cubic Cs3TeF [Pm-3m, cubic] by HSE06 hybrid DFT → calculated band gap 2.95 eV
tetragonal Mg3TaPd4 [P4/mmm, tetragonal] by PET-OMat-S (machine-learned potential) → C44 69.92 GPa, Poisson's ratio (Hill) 0.324, longitudinal sound speed in the polycrystalline material 4.350 km s⁻¹, transverse acoustic velocity v_T in polycrystalline form 2.220 km s⁻¹, θ_D from the mean sound velocity 292.6 K
tetragonal GaPO4 [I-4, tetragonal] by DFT (PBEsol) (remark: without LO-TO splitting) → highest phonon wavenumber at q = 0 (without LO–TO splitting) 1034 cm⁻¹
cubic AuGeSb [P213, cubic] by PET-OMat-S (machine-learned potential) → wavenumber of the lowest-lying optical phonon at the Brillouin zone centre (negative if imaginary) 47.60 cm⁻¹
orthorhombic Sc2CuAl [Amm2, orthorhombic] by BLYP (remark: doubtful: it includes the strain energy of another functional's geometry) → E_form -0.36 eV per atom
CdHgSTe [Cm], +1.2% shear strain between [010] and [001] by r2SCAN meta-GGA → wavenumber of the lowest-lying optical phonon at the Brillouin zone centre (negative if imaginary) 18.78 cm⁻¹
tetragonal ordered PtSe0.25S0.75 [I-42m, tetragonal] by r²SCAN+rVV10 (remark: doubtful: it includes the strain energy of another functional's geometry) → mixing enthalpy with respect to P42/mmc PtS and P42/mmc PtSe 16.07 meV/atom
monoclinic HfSn2Se6 [C2/m, monoclinic] by rVV10 (remark: without LO-TO splitting) → highest phonon wavenumber at q = 0 (without LO–TO splitting) 216 cm⁻¹
orthorhombic Ta3Mo5 [Cmmm, orthorhombic] by DFT-LDA → V/N 15.8 Å^3/atom
trigonal ordered CGe0.5Si2.5 [P3m1, trigonal] by DFT (PBEsol) → E_form 0.28 eV per atom
tetragonal BaMnGa2Ge [P4/mmm, tetragonal], +2.4% biaxial strain in the (100) plane by DFT (PBEsol) → V/N 21.2 Å^3/atom
trigonal BaTiP2S8 [P-3, trigonal], +1.5% biaxial strain in the (0001) plane by r2SCAN meta-GGA → elastic strain energy 2.662 meV/atom, average in-plane stress (σ_xx + σ_yy)/2 (tensile > 0) 1.258 GPa
tetragonal CaMgAu2 [P4/mmm, tetragonal], +2.4% shear strain between [100] and [001] by r2SCAN meta-GGA → wavenumber of the lowest-lying optical phonon at the Brillouin zone centre (negative if imaginary) 59.01 cm⁻¹
1T-HfSe2 [P-3m1], -1% uniaxial strain along [11-20] by r²SCAN+D3(BJ) → elastic strain energy 1.011 meV/atom, uniaxial stress (+ tensile, − compressive) -1.242 GPa
tetragonal ordered Si0.1Ge0.9 [I-4m2, tetragonal], +0.8% uniaxial strain along [110] by GFN1-xTB (tight binding) → elastic strain energy 0.336 meV/atom, uniaxial stress (+ tensile, − compressive) 0.576 GPa
tetragonal Zn2Pt5Cu [I4/mmm, tetragonal], on the lattice of Mg2Pt5Cu by DFT (PBEsol) → electrical resistivity at 300 K 12.2 μΩ·cm
trigonal TlMgAlCl6 [P312, trigonal] by DFT-LDA → V/N 25.1 Å^3/atom
paraelectric BaAl2O4, +3.6% shear strain between [1-100] and [0001] by HSE06+BSE → BSE refractive index at 589 nm 1.790 [measured: unstrained BaAl2O4 (P63): refractive index = 1.683 (at 589 nm)]
cubic Fe3Al [Fm-3m, cubic], +3.6% biaxial strain in the (111) plane, other dimensions held by PET-OMat-S (machine-learned potential) (remark: without LO-TO splitting) → highest phonon wavenumber at q = 0 (without LO–TO splitting) 341 cm⁻¹
tetragonal La2AgAl7 [P4mm, tetragonal] by DFT (PBEsol) → E_form -0.40 eV per atom
rhombohedral AuTaO3 [R-3c, rhombohedral] by N12 → θ_D from the mean sound velocity 368.4 K
tetragonal Cd2SnGeP4 [I-4, tetragonal] by r2SCAN meta-GGA (remark: without LO-TO splitting) → highest phonon wavenumber at q = 0 (without LO–TO splitting) 366 cm⁻¹
trigonal BiSbSSe2 [P3m1, trigonal] by PET-OMAD-S+D3(BJ) (machine-learned potential) → wavenumber of the lowest-lying optical phonon at the Brillouin zone centre (negative if imaginary) 49.23 cm⁻¹
orthorhombic NbPd2 [Immm, orthorhombic] by LAK → average DOS within approximately ±0.2 eV of the Fermi level 0.575 states/eV per atom, average band velocity magnitude at E_F 5.828 10⁵ m/s